an O vacancy near the interface of amorphous Al2O3 on monolayer WSe2, 4.1 Å into the amorphous Al2O3 from interface 1, at a site bonded to 4 Al by HSE06+D3(BJ) (remark: one site in one model; one charge is only metastable; the glass itself may hold the carrier; includes a wider rearrangement of the stack; not converged with the cell's size; an unsure charge correction; a lower structure may be missing; this method missed its lab check; includes rebonding) -> mass-weighted displacement ΔQ between the charge states (+2/0) 11.8 amu^½ Å
rutile (TiO2), manganese substituting for titanium (Mn_Ti), total magnetization (μB): 3 for q = 0, 4 for q = -1 by DFT-r2SCAN (remark: depends on the cell's size) -> mass-weighted displacement ΔQ between the charge states (0/-1) 1.95 amu^½ Å, largest displacement of an atom between the charge states (0/-1) 0.13 Å